formula; space group; system; functional; result
rhombohedral TlAgSb2Te4; R3m, No. 160; temperature: 600; PET-MAD, anharmonic (SCPH), on a structure that the potential relaxed and DFT didn't; "lowest static frequency in the superlattice at 600 K by SCPH in a learned potential -5 cm⁻¹; static frequency of the softest mode that doubles the cell at 600 K by SCPH in a learned potential -5 cm⁻¹; static frequency of the lowest optical mode at Γ at 600 K by SCPH in a learned potential 10 cm⁻¹; static frequency of the lowest optical mode at Γ, if it's polar, at 600 K by SCPH in a learned potential 10 cm⁻¹; anharmonicity σ, with zero-point motion, at 600 K by SCPH in a learned potential 0.50; volume at 600 K by SCPH in a learned potential 34.41 Å³ per atom"
orthorhombic Cs2PtAs2 (cesium platinum arsenide); Cmcm, No. 63; temperature: 600; PET-OMat, anharmonic (SCPH), on a structure that the potential relaxed and DFT didn't; "lowest static frequency in the superlattice at 600 K by SCPH in a learned potential 8 cm⁻¹; static frequency of the softest mode that doubles the cell at 600 K by SCPH in a learned potential 13 cm⁻¹; static frequency of the lowest optical mode at Γ at 600 K by SCPH in a learned potential 16 cm⁻¹; anharmonicity σ, with zero-point motion, at 600 K by SCPH in a learned potential 0.46; volume at 600 K by SCPH in a learned potential 38.42 Å³ per atom; vibrational free energy at 600 K by SCPH in a learned potential -282.3 meV per atom"
rhombohedral AgBiSn3Te5 (silver bismuth tin telluride); R3m, No. 160; temperature: 600; PET-OMAD, anharmonic (SCPH), on a structure that the potential relaxed and DFT didn't; "lowest static frequency in the superlattice at 600 K by SCPH in a learned potential 13 cm⁻¹; static frequency of the softest mode that doubles the cell at 600 K by SCPH in a learned potential 13 cm⁻¹; static frequency of the lowest optical mode at Γ at 600 K by SCPH in a learned potential 29 cm⁻¹; static frequency of the lowest optical mode at Γ, if it's polar, at 600 K by SCPH in a learned potential 29 cm⁻¹; anharmonicity σ at 600 K by SCPH in a learned potential 0.48; volume at 600 K by SCPH in a learned potential 30.89 Å³ per atom"
tetragonal CdGe4Te5; I4/m, No. 87; temperature: 600; PET-OMat, anharmonic (SCPH), on a structure that the potential relaxed and DFT didn't; "lowest static frequency in the superlattice at 600 K by SCPH in a learned potential -26 cm⁻¹; static frequency of the softest mode that doubles the cell at 600 K by SCPH in a learned potential 23 cm⁻¹; static frequency of the lowest optical mode at Γ at 600 K by SCPH in a learned potential -26 cm⁻¹; static frequency of the lowest optical mode at Γ, if it's polar, at 600 K by SCPH in a learned potential -26 cm⁻¹; anharmonicity σ at 600 K by SCPH in a learned potential 0.64; volume at 600 K by SCPH in a learned potential 28.93 Å³ per atom"
TlCuSb2Te4; R-3m; temperature: 600; PET-OMAD, anharmonic (SCPH), on a structure that the potential relaxed and DFT didn't; "lowest static frequency in the superlattice at 600 K by SCPH in a learned potential 12 cm⁻¹; static frequency of the softest mode that doubles the cell at 600 K by SCPH in a learned potential 12 cm⁻¹; static frequency of the lowest optical mode at Γ at 600 K by SCPH in a learned potential 28 cm⁻¹; anharmonicity σ, with zero-point motion, at 600 K by SCPH in a learned potential 0.53; volume at 600 K by SCPH in a learned potential 29.43 Å³ per atom; vibrational free energy at 600 K by SCPH in a learned potential -266.5 meV per atom"
KBa3SnBi; Pmc21; temperature: 600; PET-OMat, anharmonic (SCPH), on a structure that the potential relaxed and DFT didn't; "lowest static frequency in the superlattice at 600 K by SCPH in a learned potential 13 cm⁻¹; static frequency of the softest mode that doubles the cell at 600 K by SCPH in a learned potential 13 cm⁻¹; static frequency of the lowest optical mode at Γ at 600 K by SCPH in a learned potential 31 cm⁻¹; anharmonicity σ, with zero-point motion, at 600 K by SCPH in a learned potential 0.41; volume at 600 K by SCPH in a learned potential 47.72 Å³ per atom; vibrational free energy at 600 K by SCPH in a learned potential -295.9 meV per atom"